RPBE predicts that a boron adatom on gold (111) (remark: not checked against measurements) has an adatom adsorption energy, E_ads = E(slab+atom) − E(slab) − E(atom) of -4.343 eV.
r2SCAN+rVV10 predicts that the band of the Si-O stretch of OH bonded to Si (mixed with the bend of OH bonded to Si; motion of the slab's own bonds; 8 modes per cell) at the reacting site before the step O-H* + HfBr4 → O-HfBr3* + HBr on SiO2(101) (α-cristobalite, 4.9 single silanols/nm²) (lateral cell size 1.6 nm²) (remark: such values missed their lab check in r2SCAN+rVV10) has an intensity-weighted harmonic frequency ΣI_iω_i/ΣI_i of 919 cm^-1 and an ω_harm (D in place of H) of 872 cm^-1.
HSE06 ΔSCF on r2SCAN+rVV10 geometries predicts that a surface N atom (bonded to 2 Si, and to Cl of the adsorbate; 0.3 Å below the adsorbate-free surface's top heavy atom) beside reacted ClF3 (split into Cl (on N) and 3 × F (on Si)) on bare β-Si3N4(0001) (coverage 0.67 per nm²) (remark: its lab check passed, but had no case like this; the surface is metastable, as it has a lower form; other products may be lower) has a N 1s binding energy (referenced to the vacuum level of the adsorbate-free surface, calibrated to one measured line) of 404.57 eV and a binding energy offset of the nitrogen 1s photoemission peak from the substrate's own peak of 1.91 eV.
G0W0@ωB97X-D3(BJ)//ωB97X-D3(BJ) gives gaseous Hf(iPr)(NMe2)3 (name: tris(dimethylamido)(isopropyl)hafnium) (remark: not checked against measurements) a vertical ionization energy from occupied level 7 (counted from the HOMO, degenerate levels as one) of 12.9 eV, a vertical ionization energy from occupied level 8 (counted from the HOMO, degenerate levels as one) of 13.3 eV, a vertical ionization energy from occupied level 9 (counted from the HOMO, degenerate levels as one) of 13.7 eV, a vertical ionization energy from occupied level 10 (counted from the HOMO, degenerate levels as one) of 14.2 eV, a vertical ionization energy from occupied level 11 (counted from the HOMO, degenerate levels as one) of 14.6 eV and a vertical ionization energy from occupied level 12 (counted from the HOMO, degenerate levels as one) of 15.0 eV.
PBE0-D3(BJ)/SMD//B3LYP-D4 predicts that the aqueous oxidation of the Si-Si bond of SiH(OH)2-SiH3 (a silicon cluster model) by H2O2 with F⁻ (stepwise oxidation mechanism, with 3 additional explicit waters, etchant as a preformed complex at 1 M) (remark: this method missed its lab check; the change with temperature is unreliable) has a log10 of the pseudo-first-order Eyring rate constant per bond in s⁻¹ at 80 °C and 1 mol/L preassociated etchant of 3.4.
rev-vdW-DF2//r2SCAN+rVV10 gives the reaction CH3* + H* → CH4(g) (recombinative desorption) at two top atoms that face each other across a trough (In-CH3 and As-H) on otherwise clean InAs(110) (1.57 nm² cell) (remark: r2SCAN+rVV10 missed its lab check on barriers) an E_act of 0.87 eV and an E_b,rev referenced to the adsorbed products of 1.87 eV.
PBEsol (partly with r2SCAN force constants) + T-matrix and Boltzmann transport gives C on In's site in zinc-blende InP (F-43m) (charge -1, C relaxed off the site, no free-carrier scattering, 1e20 defects/cm³) (remark: the same calculation in r2SCAN missed its lab check on dopants that give free carriers; the defect's scattering is probably a little low; rough, as its electronic state depends on the k-points; the force constants are rough) a lattice thermal conductivity at room temperature with a boundary scattering length of 20 nm of 2.84 W/mK, a lattice thermal conductivity at room temperature with a boundary scattering length of 100 nm of 5.10 W/mK and a lattice thermal conductivity at room temperature with a boundary scattering length of 1000 nm of 9.03 W/mK.
rev-vdW-DF2 gives CH2C(C)CC adsorbed on the Al/Ru termination of RuAl(110) a nearest-neighbour C_ads–Ru_surf distance of 1.89 angstrom, a nearest-neighbour C_ads–Al_surf distance of 2.12 angstrom, a largest C-C bond length inside the adsorbate of 1.48 angstrom and a d_C–H of the adsorbed species of 1.09 angstrom.
r2SCAN+rVV10 gives polar orthorhombic (Pca21) Hf0.5Zr0.5O2 with Y on 12.5% of the cation sites and compensating vacancies on 3.12% of the O sites ((111) film at -2% biaxial strain, one quasi-random Hf14Zr14Y4O62 cell, uniform polarization reversal through the tetragonal structure) (remark: not checked against measurements; the tetragonal structure is distorted; the reversed state isn't stable) an energy barrier to attain the tetragonal phase of 27.9 meV per formula unit.
HSE06 on r2SCAN+rVV10 geometries gives N-substituted o-HfO2 (Pca2₁, polar) with N on 3.12% of anion sites and compensating vacancies on 1.56% of O sites ((001) film at 0% biaxial strain, Hf32O61N2 cell, lowest unconstrained path found for polarization reversal in 32 formula units) a calculated E_g (at the transition state) of 4.86 eV.
r2SCAN+rVV10//rev-vdW-DF2 gives the surface reaction H2O_ads → OH_ads + H_ads on Mo(110) with 1.7 × 10¹⁴ cm⁻² of preadsorbed C6H6 (simulation cell of 1.75 nm² in the surface plane) (remark: the same calculation in rev-vdW-DF2 missed its lab check on clean surfaces' barriers; the clean surface's cell may differ in width) a TS energy shift, covered minus clean surface, gas-referenced of 0.09 eV.
r2SCAN+rVV10 gives one NH3 molecule in non-crystalline SiOₓ of composition x = 1.75 (Si40O70 cell) (at one cell's bottleneck, in a ring of 8 Si and 8 O atoms, centred 2.12 Å from the nearest atom of the undisturbed glass, closest contact H to O 2.26 Å, at the transition state) (remark: the glass is a bond-switching model) a 7th highest harmonic normal-mode frequency of the gas species with the glass network fixed of 520 cm^-1, a 8th highest harmonic normal-mode frequency of the gas species with the glass network fixed of 430 cm^-1, a 9th highest harmonic normal-mode frequency of the gas species with the glass network fixed of 340 cm^-1, a 10th highest harmonic normal-mode frequency of the gas species with the glass network fixed of 220 cm^-1 and a 11th highest harmonic normal-mode frequency of the gas species with the glass network fixed of 170 cm^-1.
HSE06 on r2SCAN geometries predicts that an O atom (bonded to 3 In and 1 Ga; 3.59 Å from the defect) at interstitial H (charge -1; as a hydroxyl; nearest metals In at 2.7 Å, In at 2.8 Å, In at 2.8 Å, In at 3.0 Å and In at 3.0 Å) in amorphous In-Ga-Zn-O (In:Ga:Zn = 10:1:1) (remark: such values missed their lab check; a learned potential made the glass; metals trap two of the electrons, and in HSE06 such forms are almost never as stable as charge +1; includes a lasting rearrangement of the glass) has a C_Q(¹⁷O) of -1.59 MHz.
G0W0@ωB97X-D3(BJ)//ωB97X-D3(BJ) gives gaseous TiCl3(OPh) (name: trichloro(phenoxo)titanium) (remark: not checked against measurements) a vertical ionization energy from occupied level 1 (counted from the HOMO, degenerate levels as one) of 9.2 eV, a vertical ionization energy from occupied level 2 (counted from the HOMO, degenerate levels as one) of 9.8 eV, a vertical ionization energy from occupied level 3 (counted from the HOMO, degenerate levels as one) of 11.5 eV, a vertical ionization energy from occupied level 4 (counted from the HOMO, degenerate levels as one) of 11.5 eV, a vertical ionization energy from occupied level 5 (counted from the HOMO, degenerate levels as one) of 11.8 eV and a vertical ionization energy from occupied level 6 (counted from the HOMO, degenerate levels as one) of 12.4 eV.
r2SCAN predicts that an In atom (neighbours O at 2.10, 2.12, 2.13, 2.14 and 2.37 Å; nearest metal In at 3.11 Å; 2.0 Å from the defect) with the most spin in its sphere at an O vacancy with one H 3.6 Å away (charge 0; as H on metal; the missing O was bonded to 4 In; the metals nearest to the vacant site are In at 2.0 Å, In at 2.2 Å, In at 2.4 Å, In at 2.5 Å and In at 3.5 Å) in amorphous In-Zn oxide (In:Zn = 5:1) (remark: a learned potential made the glass; it may ionize in a larger cell; this form is never the stable one in HSE06) has a s-channel spin population in the atom's projector augmented-wave sphere of 0.045 electrons, a p-orbital spin population in the atom's PAW sphere of 0.036 electrons and a d-orbital spin population in the atom's PAW sphere of 0.010 electrons.
r2SCAN on HSE06 geometries predicts that La on Hf's site next to Mg on Hf's site in HfO2 (Pca21) (charge 0, spin 1/2, about C1 symmetry, nucleus: O with 3 Hf at 2.05 to 2.24 Å, 2.48 Å from the atom with the most spin) (remark: the electron may be partly the host's own; in a test radical the isotropic part was over 25% off the all-electron value) has an isotropic ¹⁷O HFCC of -29.2 MHz and an anisotropic ¹⁷O hyperfine coupling constant b (A∥ = a + 2b) of -23.3 MHz.
PBEsol on HSE06 geometries predicts that interstitial H (charge +1; 2.4 Å into the GaN from the interface at the Ga face (0001) of GaN; nearest its centre are H at 0.0 Å, N at 1.0 Å and Ga at 2.0 Å) in a stack of pseudomorphic Al0.25Ga0.75N on GaN(0001) (remark: atoms' shifts narrowly missed their lab check; one small model of the interface; the alloy is an ordered stand-in) has a mean initial-state N 1s core-level shift (CLS) in binding energy due to the defect for 4 atoms at 3.3 Å from its centre of 0.31 eV and a mean initial-state Ga 2p core-level shift (CLS) in binding energy due to the defect for 2 atoms at 3.3 Å from its centre of 0.33 eV.
PBEsol gives randomly placed interstitial F atoms in Nb (Im-3m) (defect-to-lattice-site ratio 6.0:100) a crystal density of 8.49 g/cc and a ΔV/V_0 vs. the defect-free crystal with equal site count (uncertainty ≥ 0.5 percentage points) of 3.7 %.
RPBE ΔSCF on r2SCAN+rVV10 geometries gives an O atom (bonded to C, and to Ir of the surface) of intact adsorbed Co(CO)3(NO) on Ir(111) slab with a p(2×2) array of O adatoms in threefold fcc positions (¼ monolayer) (surface coverage 0.98 nm⁻²) (remark: its lab check passed, but had no case like this; partly dissociated, with a bond stretched by over 18%; at best metastable, as a reacted form is lower) an O 1s core-level binding energy (CLBE, Fermi-level reference, aligned to one measured peak) of 530.68 eV.
r2SCAN+rVV10 predicts that the band of the rock of CH3 bonded to N (the 3rd highest in wavenumber of 3 such; one mode per cell) at the reacting site after the step SiMe3(NMe2) → SiMe3* + NMe2* on bare (10-10) facet of GaN (lateral cell size 1.0 nm²) (remark: the product may have lower forms) has a harmonic vibrational wavenumber ν̃ of 1065 cm^-1 and an ω_harm (D in place of H) of 821 cm^-1.
r2SCAN on r2SCAN+rVV10 geometries gives a C atom (in C5H7CuO2; bonded to 3 H and C; one of 2 alike) of the adsorbed product of the step Si-H* + Cu(acac)2 → Si-Cu(acac)* + Hacac on Si(100)-(2×1):H with H–Si–Si–H dimers (surface coverage 0.85 nm⁻²) (remark: the product may have lower forms) an initial-state Bader charge of C (no core hole) of -0.05 e, a Bader charge on core-ionised C, counting the hole's positive charge of -1.15 e and an increase in the adsorbate's Bader electron population with the core hole (an overestimate of the charge transfer) of 0.19.
RPBE on rescaled PBEsol geometries gives triangular 6-atom Rh islands on the (111) surface of Rh (Fm-3m) (6×6 cell, unreconstructed, 1 ML high in bulk stacking, all A-step edges (square microfacets) vs. all B-step edges (triangular microfacets)) (remark: not checked against measurements; includes the corners and the periodic images) an E(A-step island) − E(B-step island) of 278 meV and a [E(A-step island) − E(B-step island)]/(perimeter in atomic spacings) of 26.8 meV.
r2SCAN-D4/SMD//B3LYP-D4 predicts that the wet-etch step in which aqueous HF2⁻ with NH4⁺ cleaves the Ge-Ge bond of Ge(OH)3-GeH3 (cluster model of Ge) (with 3 additional explicit waters, etchant as a preformed complex at 1 M, direct adduct-free alternative to the lowest pathway located) (remark: this method missed its lab check; ωB97M-V's barriers for Ge and SiGe are far above those from measured etch rates) has a maximum Gibbs energy rise from the reactants or any minimum to a later transition state at 25 °C of 137.5 kJ/mol.
LDA on r2SCAN+rVV10 geometries gives a free-standing (211) film of 5 cation layers cut from antipolar orthorhombic (Pbca) Hf0.5Zr0.5O2 (indexed on a 10.0 × 5.2 × 5.1 Å cell, Hf and Zr in alternate planes, at +1.5% biaxial strain, bare) (remark: not checked against measurements; it may have no barrier to the lower form; only metastable) a surface energy γ (mean of both faces, relative to the equally strained crystal) of 1.54 J m-2, a ΔE vs. unstrained bulk m-phase (P21/c) of 513.8 meV per cation and an absolute difference in E_vac between the top and bottom surfaces of 0.04 eV.